First-principles data

SevenNet-0 (machine-learned potential) predicts that intermetallic VMoNi8 (P4/m, tetragonal) has a bulk modulus of 199 GPa.

DFT (PBEsol) gives intermetallic Ca3Au2AgTl3 (P-62m, hexagonal) (biaxially strained by +3% in the (0001) plane, cell otherwise fixed) (remark: doubtful) a density of states within about 0.2 eV of the Fermi level of 0.555 states/eV per atom and an energy relative to the unstrained cell of 16.35 meV/atom.

MS1 predicts that intermetallic Ba2PdLi3Ga4 (P-4m2, tetragonal) (remark: doubtful: it includes the strain energy of another functional's geometry) has an energy of formation of -0.35 eV/atom.

DFT-LDA predicts that BaNa2GeSSe3 (P1) has a hole mass (harmonic mean over directions) of 1.042 m_e.

rVV10 gives C8H10BrNO (P-1, triclinic) an energy of formation of -0.30 eV/atom.

r2SCANh gives ordered MgHf0.5Zr0.5N2 (P2/m, monoclinic) (biaxially strained by +2% in the (001) plane, cell otherwise fixed) a calculated band gap of 2.10 eV.

hybrid DFT (HSE06) gives B4NP2Sb (P3m1, trigonal) a density of states within about 0.2 eV of the Fermi level of 0.052 states/eV per atom.

r2SCAN+rVV10 gives Mg2Ge5ZnO8 (P4mm, tetragonal) (P = 1.5 GPa) a lattice constant a of 3.715 Å, a lattice constant c of 15.18 Å, a density of 4.795 g/cm³, a mean distance to the nearest neighbour of 2.017 Å, a shortest distance from O to its first shell of neighbours of 1.895 Å and a longest distance from O to its first shell of neighbours of 2.117 Å.